Computed values

We ran DFT (LDA) on C2CuNi7 in P4/mmm and found that its formation energy per atom is 0.2 eV atom⁻¹.
When HgPbSSe in P3m1 is calculated with PET-OMat-S (machine-learned potential), the cell volume per atom is 34 A^3/atom.